MgSnO3 in #155 by r²SCAN -> volume 11.2 Å³ per atom